At the DFT-r2SCAN level, SnSb4As3 (space group R3m) shows a ΔH_f of 0.0 eV/atom. At the HSEsol level, rhombohedral zinc tantalate (space group R3, rhombohedral) shows a ΔH_f of -2.7 eV/atom. According to DFT-r2SCAN, tetragonal BaCd2Sb2 (space group I41/amd, tetragonal) has a ΔH_f of -0.5 eV/atom. At the r2SCAN+rVV10 level, cubic Tl3Te4 (space group I-43d, cubic) shows a ΔH_f of -0.1 eV/atom. According to DFT-PBEsol, cubic SrLa3Te4 (space group Pm-3m, cubic) has a ΔH_f of -1.6 eV/atom. At the r2SCAN+D4 level, trigonal Y2TaC2 (space group P-3m1, trigonal) shows a ΔH_f of -0.6 eV/atom. At the DFT-r2SCAN level, calcite-type titanium borate shows a ΔH_f of -2.9 eV/atom. According to r2SCAN+rVV10, tetragonal RbNaAl2Te4 (space group P4/nbm, tetragonal) has a ΔH_f of -0.9 eV/atom. According to r2SCAN+rVV10, InSbSeS2 (space group R-3m) has a ΔH_f of -0.5 eV/atom. At the DFT-r2SCAN level, Hf2Ta2O9 (space group P2/m) shows a ΔH_f of -3.4 eV/atom. At the rev-vdW-DF2 level, 2H-tungsten telluride shows a ΔH_f of -0.1 eV/atom. As measured, WTe2 (Pmn21) has a formation enthalpy of -38 kJ/mol, or -0.131 eV/atom (single crystal, 298.15 K, fluorine combustion calorimetry). At the DFT-r2SCAN level, La2ZnO4 (space group Pnma) shows a ΔH_f of -3.1 eV/atom.